Simulation summary

CaPbHfZrO6 [Cm] / r²SCAN+rVV10 (remark: doubtful: the cell and its end members may not have kept one structure) / alloy formation enthalpy from the Imm2 parent compounds CaPbHf2O6 and CaPbZr2O6 0.131 meV per atom